DFT results

Formula	Symmetry	Case	Method	Remark	Result
ordered Ga$_{0.25}$Al$_{0.75}$N	Cm, no. 8	(001) biaxial strain, ε$_∥$ = -1.5%, ε$_⊥$ = 0	PBEsol	-	strain energy per atom 7.717 meV/atom; half-trace of the in-plane stress tensor (compression negative) -7.516 GPa
ScAlN2	I41/amd	-0.75% biaxial strain in the (001) plane	optPBE-vdW	-	strain energy per atom 1.431 meV/atom; half-trace of the in-plane stress tensor (compression negative) -2.876 GPa
fergusonite lanthanum niobate	C2/c, no. 15	ε$_{biax}$ = +2.4% in the (001) plane	PET-OMAD-S (machine-learned potential)	-	strain energy per atom 4.822 meV/atom; half-trace of the in-plane stress tensor (compression negative) 1.228 GPa
cadmium germanium nitride (CdGeN$_2$)	I$\bar{4}$2d, no. 122	ε$_{biax}$ = +1.6% in the (001) plane	PBEsol	-	strain energy per atom 3.228 meV/atom; half-trace of the in-plane stress tensor (compression negative) 2.509 GPa
AlBiO3	C2/m	+2% biaxial strain in the (001) plane	r²SCAN+D4	-	strain energy per atom 5.113 meV/atom; half-trace of the in-plane stress tensor (compression negative) 3.442 GPa
ST12 germanium	-	(001) biaxial strain, ε$_∥$ = +3%, ε$_⊥$ = 0	LAK	-	strain energy per atom 18.83 meV/atom; half-trace of the in-plane stress tensor (compression negative) 4.153 GPa
NiAs-type magnesium telluride	-	ε$_{biax}$ = +0.5% in the (0001) plane	r2SCAN	-	strain energy per atom 0.447 meV/atom; half-trace of the in-plane stress tensor (compression negative) 0.539 GPa
InGa2AlO6	R-3	+1.5% biaxial strain in the (0001) plane, other dimensions held	MACE-MPA-0 (machine-learned potential)	-	strain energy per atom 7.162 meV/atom; half-trace of the in-plane stress tensor (compression negative) 6.833 GPa
orthorhombic nickel germanide	Pnma, no. 62	ε$_{biax}$ = -3% in the (001) plane	r2SCAN	doubtful	strain energy per atom 18.10 meV/atom
Ni2 Pd1 Pt1 V2	Pmm2, no. 25	ε$_{biax}$ = -0.5% in the (100) plane	CHGNet 0.3.0 (machine-learned potential)	-	strain energy per atom 0.421 meV/atom; half-trace of the in-plane stress tensor (compression negative) -0.999 GPa
Ga1 Rh1 Ru1 Zr1	F$\bar{4}$3m, no. 216	strained +3.38% in shear between [110] and [001]	SevenNet-l3i5 (machine-learned potential)	-	strain energy per atom 2.908 meV/atom; shearing stress 1.768 GPa
Cl2 H1 K3	P$\bar{3}$m1, no. 164	under uniaxial strain of -0.75% in the [11$\bar{2}$0] direction	r2SCAN	-	strain energy per atom 0.102 meV/atom; uniaxial normal stress (compression negative) -0.153 GPa
Bi1 In2 S2 Sb1	Cm, no. 8	-3% strain along the [010] axis, no transverse cell relaxation	r²SCAN+D3(BJ)	-	strain energy per atom 6.371 meV/atom; uniaxial normal stress (compression negative) -2.348 GPa
LaYPt2	Amm2	+0.8% biaxial strain in the (001) plane	MACE-MPA-0 (machine-learned potential)	-	strain energy per atom 1.079 meV/atom; half-trace of the in-plane stress tensor (compression negative) 0.889 GPa
L12 PtNi$_3$	-	ε$_{biax}$ = +2% in the (110) plane	MEAM (force field)	-	strain energy per atom 10.56 meV/atom; half-trace of the in-plane stress tensor (compression negative) 6.921 GPa
Ce1 O4 Sn1	P4/mmm, no. 123	ε$_{biax}$ = -1.5% in the (001) plane	rev-vdW-DF2	-	strain energy per atom 7.043 meV/atom; half-trace of the in-plane stress tensor (compression negative) -6.017 GPa
Hf2 Pt1 Se3 Te3	Cm, no. 8	under uniaxial strain of -2% in the [010] direction	r²SCAN+D3(BJ)	-	strain energy per atom 3.509 meV/atom; uniaxial normal stress (compression negative) -2.108 GPa
γ-H$_2$CdO$_2$	-	ε$_{biax}$ = +3% in the (001) plane	BEEF-vdW	-	strain energy per atom 2.515 meV/atom; half-trace of the in-plane stress tensor (compression negative) 1.419 GPa
Be1 Hg1 S3 Zn1	Imm2, no. 44	ε$_{biax}$ = +0.75% in the (100) plane	r²SCAN+D4	-	strain energy per atom 1.003 meV/atom; half-trace of the in-plane stress tensor (compression negative) 1.103 GPa
Hf1 Ni5	Cmmm, no. 65	ε$_{biax}$ = -3% in the (100) plane	r2SCAN	-	strain energy per atom 18.38 meV/atom; half-trace of the in-plane stress tensor (compression negative) -8.927 GPa
In2AlN3	P3m1	-1% biaxial strain in the (0001) plane	PET-MAD-S 1.6 (machine-learned potential)	-	strain energy per atom 2.818 meV/atom; half-trace of the in-plane stress tensor (compression negative) -3.319 GPa
Cl1 Cs1 H1 O1 Rb1	P1, no. 1	(001) biaxial strain, ε$_∥$ = +1.5%, ε$_⊥$ = 0	GAM	-	strain energy per atom 0.786 meV/atom; half-trace of the in-plane stress tensor (compression negative) 0.590 GPa
TeP2O6F2	P-3	+1% biaxial strain in the (0001) plane, other dimensions held	rVV10	-	strain energy per atom 0.580 meV/atom; half-trace of the in-plane stress tensor (compression negative) 0.625 GPa
ZnO	F-43m	-2.4% uniaxial strain along [110], other dimensions held	r²SCAN+rVV10	-	strain energy per atom 4.805 meV/atom; uniaxial normal stress (compression negative) -5.418 GPa
Ag1 Ga1 Se4 Zn2	I$\bar{4}$2m, no. 121	under uniaxial strain of -1.2% in the [110] direction	PET-OMat-S+D3(BJ) (machine-learned potential)	-	strain energy per atom 0.681 meV/atom; uniaxial normal stress (compression negative) -0.755 GPa
H1 N1 Ti1	F$\bar{4}$3m, no. 216	strained +4.5% in shear between [001] and [110]	TPSS	-	strain energy per atom 1.007 meV/atom; shearing stress 1.422 GPa
C1 Ge4 Si1	P3m1, no. 156	under uniaxial strain of +2.25% in the [1$\bar{1}$00] direction	PET-MAD-S 1.6 (machine-learned potential)	-	strain energy per atom 3.512 meV/atom; uniaxial normal stress (compression negative) 2.705 GPa
Ge1 Mo1 Si1	P3$_2$12, no. 153	(0001) biaxial strain, ε$_∥$ = +1.5%, ε$_⊥$ = 0	PET-MAD-S 1.6 (machine-learned potential)	-	strain energy per atom 7.195 meV/atom; half-trace of the in-plane stress tensor (compression negative) 5.226 GPa
H6 Na1 Ru1 Y1	F$\bar{4}$3m, no. 216	ε$_{biax}$ = -0.8% in the (111) plane	PET-OMAD-S (machine-learned potential)	-	strain energy per atom 0.504 meV/atom; half-trace of the in-plane stress tensor (compression negative) -1.111 GPa
ZnSiN2	R3m	+6.75% shear strain between [1-100] and [0001]	MACE-MPA-0 (machine-learned potential)	-	strain energy per atom 9.882 meV/atom; shearing stress 4.160 GPa
Al1 Ga1 In1 N3	Cm, no. 8	ε$_{biax}$ = +1.6% in the (010) plane	PBEsol	-	strain energy per atom 6.641 meV/atom; half-trace of the in-plane stress tensor (compression negative) 5.709 GPa
ordered CuInS$_{1.5}$Te$_{0.5}$	C2, no. 5	strained +2.4% in shear between [100] and [010]	PBEsol	-	strain energy per atom 1.360 meV/atom; shearing stress 0.807 GPa